Calculated properties

the transition state for diffusion of C into the Co/Si-terminated CoSi2(110) surface, 1.2 C atoms/nm², between its most stable site on the surface and that up to 2.15 Å deep by rev-vdW-DF2 -> lower of the two C vibrational frequencies perpendicular to the path (host atoms fixed) 434 1/cm, higher frequency of the two C modes orthogonal to the reaction coordinate in a rigid host 729 1/cm